Simulation summary

- alpha-Ta2C: DFT (r2SCAN) electric field gradient V_zz at Ta -8.43 ×10²¹ V/m², Ta-site field-gradient asymmetry parameter 0.00, abs(C_Q) for Ta 646 MHz, highest ν_NQR(Ta) 138 MHz, electric field gradient V_zz at C 0.01 ×10²¹ V/m²
- KLu(C2O4)2·4H2O in I41/a, tetragonal: r2SCAN+rVV10 electric field gradient V_zz at K -1.80 ×10²¹ V/m², K-site field-gradient asymmetry parameter 0.00, abs(C_Q) for K 2.62 MHz, highest ν_NQR(K) 1.31 MHz, electric field gradient V_zz at Lu 0.24 ×10²¹ V/m², Lu-site field-gradient asymmetry parameter 0.00